Computed values

Q: What does DFT-LDA give for the (110) surface plane of Mg$_3$Y$_2$Sc (#123) (film 10.4 angstroms in thickness)?
A: The E$_{vac}$ − E$_F$ is 3.08 eV.

Q: What does r2SCAN meta-GGA give for the (010) surface of Sc6As2S (C2/m) (5.6 Å film)?
A: The E$_{vac}$ − E$_F$ is 3.42 eV.

Task: estimate the v2-sregTM result for the (110) surface plane of Ir$_2$PdGa$_3$ (#123) (film 6.2 angstroms in thickness).
Answer: E$_{vac}$ − E$_F$ 4.84 eV

Q: What does HSE06 hybrid DFT give for the (001) surface plane of MgY$_6$Ru$_5$ (#71) (film 7.2 angstroms in thickness)?
A: The E$_{vac}$ − E$_F$ is 3.63 eV.

Task: estimate the MS-B86bl result for the (010) surface of Pd2PtGe2 (Cmc21) (13.6 Å film).
Answer: E$_{vac}$ − E$_F$ 4.42 eV

Task: estimate the r2SCAN meta-GGA result for a (001)-oriented slab of Ti$_3$SiC (slab thickness of about 12 Å, surface indexed in the ordered cell).
Answer: E$_{vac}$ − E$_F$ 4.03 eV

Q: What does DFT (PBEsol) give for the (100) surface of Mg6AuGa (I4/mmm) (7.4 Å film)?
A: The E$_{vac}$ − E$_F$ is 3.88 eV.

Task: estimate the DFT-LDA result for the (110) surface of V5Cr4 (I4/mmm) (12.3 Å film).
Answer: E$_{vac}$ − E$_F$ 4.71 eV

Q: What does HISS give for a (110)-oriented slab of CaScAu$_4$ (≈10 Å thick, Au → Cu substitution at the outermost Au sites)?
A: The E$_{vac}$ − E$_F$ is 3.28 eV.

Q: What does optB86b-vdW give for the (110) surface plane of HgTl (#221) (film 8.0 angstroms in thickness)?
A: The E$_{vac}$ − E$_F$ is 3.99 eV.

Q: What does DFT (PBEsol) give for the (10$\bar{1}$0) surface plane of LiYbCu$_2$P$_2$ (#164) (film 6.8 angstroms in thickness)?
A: The E$_{vac}$ − E$_F$ is 4.81 eV.

Task: estimate the HSE06 hybrid DFT result for the (10$\bar{1}$1) surface plane of Au$_2$AgZn$_4$ (#166) (film 7.4 angstroms in thickness).
Answer: E$_{vac}$ − E$_F$ 4.19 eV

Q: What does DFT-LDA give for the (110) surface plane of Sc$_2$HfIn (#123) (film 6.9 angstroms in thickness)?
A: The E$_{vac}$ − E$_F$ is 3.39 eV.

Task: estimate the r2SCAN meta-GGA result for the (110) surface plane of CoPt$_2$Pd$_2$ (#139) (film 5.7 angstroms in thickness).
Answer: E$_{vac}$ − E$_F$ 5.09 eV

Task: estimate the HSE03 result for the (001) surface of Ni2Al5 (C2/c) (6.6 Å film).
Answer: E$_{vac}$ − E$_F$ 4.41 eV

Q: What does optB86b-vdW give for a (100)-oriented slab of Pt$_4$In (~9 Å thick ({310} of the parent cubic lattice), outermost Pt replaced by Ir)?
A: The E$_{vac}$ − E$_F$ is 5.09 eV.

Task: estimate the vdW-DF3-opt2 result for the (10$\bar{1}$0) surface plane of CaCuSn (#189) (film 12.7 angstroms in thickness).
Answer: E$_{vac}$ − E$_F$ 3.27 eV

Q: What does DFT (PBEsol) give for the (10$\bar{1}$0) surface plane of LaPdHg (#189) (film 20.0 angstroms in thickness)?
A: The E$_{vac}$ − E$_F$ is 3.18 eV.

Task: estimate the r2SCAN+SOC result for the (10-11) surface of WRh3 (P63/mmc) (6.4 Å film).
Answer: E$_{vac}$ − E$_F$ 4.64 eV

Task: estimate the WC result for the (11$\bar{2}$0) surface plane of Ti$_2$CuAl$_4$ (#160) (film 5.6 angstroms in thickness).
Answer: E$_{vac}$ − E$_F$ 3.58 eV

Task: estimate the WC result for the (010) surface plane of WAg (#67) (film 8.9 angstroms in thickness).
Answer: E$_{vac}$ − E$_F$ 4.73 eV

Task: estimate the TASK result for the (100) surface plane of Rh$_3$Pd (#139) (film 3.8 angstroms in thickness).
Answer: E$_{vac}$ − E$_F$ 4.58 eV

Task: estimate the r2SCAN meta-GGA result for neutral Va$_{\mathrm{Ti}}$ in a sheet of Hf$_2$TiS$_6$ (36-atom host supercell) (remark: doubtful).
Answer: E$_{vac}$ − E$_F$ 6.78 eV

Q: What does DFT (PBEsol) give for the (101) surface plane of Hf$_4$ZrFe$_5$ (#123) (film 9.1 angstroms in thickness)?
A: The E$_{vac}$ − E$_F$ is 3.83 eV.